{"formula": "self-trapped holes (a peroxide at charge +2) in amorphous In-Ga-Zn oxide (In:Ga:Zn = 3:1:1)", "case": "on atoms within a few Å of an O site at the top of the valence band, originally bonded to Zn at 1.93 Å, In at 2.15 Å, In at 2.22 Å, In at 2.26 Å", "xc": "HISS", "remark": "a learned potential made the glass; not checked against measurements, and a related check on crystals missed; a single hole may be bound too weakly; one site in one model; includes a lasting rearrangement of the glass", "(2+/1+) double donor level below the conduction band [eV]": 0.91, "(1+/0) donor level below the conduction band [eV]": 2.69, "(2+/1+) double donor level above the valence band [eV]": 2.32, "(1+/0) donor level above the valence band [eV]": 0.54}
{"formula": "V_O defect in amorphous Ga-Zn oxide, Ga/Zn = 1/2", "case": "mean over samples", "xc": "HSE06 (relaxed in HSE06)", "remark": "a learned potential made the glass; not checked against measurements; the RPA puts such levels lower in energy", "E_C − ε(+2/0) with each charge state at its lowest-energy site [eV]": 0.15}
{"formula": "N occupying the oxygen site in underdense a-InGaZnO4 (ρ = 5.24 g cm⁻³)", "case": "at an O site originally bonded to Zn at 2.00 Å, In at 2.04 Å, In at 2.05 Å", "xc": "HSE06", "remark": "a learned potential made the glass; not checked against measurements, and a related check on crystals missed; the RPA puts such levels lower in energy; one site in one model", "(1+/1−) transition level below the conduction band [eV]": 0.68}
{"formula": "interstitial O in amorphous In-Ga-Zn oxide (In:Ga:Zn = 1:2:1)", "case": "at a site where it rests at charge 0 as a peroxide ion, with O bonded to Zn at 2.04 Å, Zn at 2.04 Å, Zn at 2.05 Å, and O bonded to Ga at 2.01 Å, In at 2.20 Å", "xc": "HSE06", "remark": "a learned potential made the glass; not checked against measurements, and a related check on crystals missed; the RPA puts such levels lower in energy; one site in one model; includes a lasting rearrangement of the glass", "(0/2−) transition level below the conduction band [eV]": 1.12}
{"formula": "freestanding monolayer h-BN with In substituted at the N site", "xc": "r²SCAN+rVV10", "remark": "the conduction band edge is a weakly bound state; such values missed their lab check", "(1+/0) donor level below the conduction band [eV]": 3.95, "(0/1−) acceptor level below the conduction band [eV]": 0.98}
{"formula": "interstitial H in amorphous In2O3", "case": "mean over sites", "xc": "HSE06 (relaxed in HSE06)", "remark": "a learned potential made the glass; not checked against measurements; the RPA puts such levels lower in energy; some of its traps are shallow in r2SCAN, and may ionise in a larger cell", "(1+/1−) transition level below the conduction band [eV]": -1.06, "(+1/-1) charge transition level below the conduction band minimum, after any downhill hop in each charge state [eV]": -1.07}
{"formula": "oxygen interstitial defect in amorphous In-Ga-Zn oxide of metal composition In:Ga:Zn = 4:2:3", "case": "at a site where it rests at charge 0 as a peroxide ion, with O bonded to In at 2.11 Å, In at 2.29 Å, and O bonded to In at 2.17 Å, In at 2.21 Å", "xc": "HSE06", "remark": "a learned potential made the glass; not checked against measurements, and a related check on crystals missed; the RPA puts such levels lower in energy; one site in one model", "(0/2−) transition level below the conduction band [eV]": 0.55}
{"formula": "oxygen interstitial defect in amorphous In-Ga-Zn oxide of metal composition In:Ga:Zn = 10:1:1", "case": "at a site where it rests at charge 0 as a peroxide ion, with O bonded to In at 2.29 Å, In at 2.37 Å, and O bonded to Zn at 2.07 Å, In at 2.18 Å, In at 2.30 Å", "xc": "HSE06 (relaxed in HSE06)", "remark": "a learned potential made the glass; not checked against measurements, and a related check on crystals missed; one site in one model", "(0/1−) acceptor level below the conduction band [eV]": 0.67, "(1−/2−) double acceptor level below the conduction band [eV]": 0.70, "(0/2−) transition level above the valence band [eV]": 1.46, "(0/1−) acceptor level above the valence band [eV]": 1.47, "(1−/2−) double acceptor level above the valence band [eV]": 1.44}
{"formula": "N_O in amorphous In-Ga-Zn-O (In:Ga:Zn = 4:1:1)", "case": "at an O site originally bonded to Ga at 2.07 Å, In at 2.18 Å, In at 2.19 Å, In at 2.20 Å", "xc": "HISS", "remark": "a learned potential made the glass; not checked against measurements, and a related check on crystals missed; one site in one model", "(1+/1−) transition level below the conduction band [eV]": 0.78, "(1+/1−) transition level above the valence band [eV]": 2.31}
{"formula": "N_O in amorphous In-Ga-Zn-O (In:Ga:Zn = 3:2:1)", "case": "at an O site originally bonded to Ga at 1.91 Å, In at 2.17 Å, In at 2.21 Å, Zn at 2.24 Å", "xc": "HSE06", "remark": "a learned potential made the glass; not checked against measurements, and a related check on crystals missed; the RPA puts such levels lower in energy; one site in one model", "(1+/1−) transition level below the conduction band [eV]": 0.96}
{"formula": "N_O in amorphous In-Ga oxide (In:Ga = 3:1)", "case": "at an O site originally bonded to In at 2.14 Å, In at 2.19 Å, In at 2.28 Å", "xc": "r2SCAN", "remark": "a learned potential made the glass; not checked against measurements, and a related check on crystals missed; a single hole may be bound too weakly; one site in one model", "(1+/0) donor level below the conduction band [eV]": 0.18, "(0/1−) acceptor level below the conduction band [eV]": 0.27, "(1+/0) donor level above the valence band [eV]": 1.20, "(0/1−) acceptor level above the valence band [eV]": 1.12}
{"formula": "V_O defect in amorphous In-Ga oxide, In/Ga = 2/1", "case": "180-atom sample no. 6", "xc": "HSE06 (relaxed in HSE06)", "remark": "a learned potential made the glass; not checked against measurements; the RPA puts such levels lower in energy; corrected for the glass's own relaxation", "E_C − ε(+2/0) with each charge state at its lowest-energy site [eV]": -0.43}
{"formula": "N_O in amorphous Ga-Zn oxide (Ga:Zn = 1:5)", "case": "mean over sites", "xc": "HSE06", "remark": "a learned potential made the glass; not checked against measurements, and a related check on crystals missed; the RPA puts such levels lower in energy", "(1+/1−) transition level below the conduction band [eV]": 1.10}
{"formula": "N_O in amorphous Ga-Zn oxide (Ga:Zn = 2:1)", "case": "at an O site originally bonded to Ga at 1.84 Å, Ga at 1.86 Å, Ga at 1.89 Å", "xc": "HISS", "remark": "a learned potential made the glass; not checked against measurements, and a related check on crystals missed; a single hole may be bound too weakly; one site in one model", "(1+/0) donor level below the conduction band [eV]": 1.90, "(0/1−) acceptor level below the conduction band [eV]": 1.32, "(1+/0) donor level above the valence band [eV]": 1.91, "(0/1−) acceptor level above the valence band [eV]": 2.48}
{"formula": "N on O's site in amorphous In-Ga-Zn oxide (In:Ga:Zn = 1:4:1)", "case": "at an O site originally bonded to Ga at 1.82 Å, Zn at 1.96 Å, In at 2.08 Å", "xc": "DD-PBE0", "remark": "a learned potential made the glass; not checked against measurements, and a related check on crystals missed; a single hole may be bound too weakly; one site in one model", "(1+/0) donor level below the conduction band [eV]": 1.94, "(0/1−) acceptor level below the conduction band [eV]": 0.95, "(1+/0) donor level above the valence band [eV]": 1.96, "(0/1−) acceptor level above the valence band [eV]": 2.96}
{"formula": "oxygen interstitial defect in amorphous In-Ga-Zn oxide of metal composition In:Ga:Zn = 1:1:4", "case": "at a site where it rests at charge 0 as a peroxide ion, with O bonded to Ga at 1.87 Å, Zn at 2.01 Å, and O bonded to In at 2.10 Å, Ga at 2.16 Å", "xc": "HSE06 (relaxed in HSE06)", "remark": "a learned potential made the glass; not checked against measurements, and a related check on crystals missed; the RPA puts such levels lower in energy; one site in one model; includes a lasting rearrangement of the glass", "(0/2−) transition level below the conduction band [eV]": 1.62}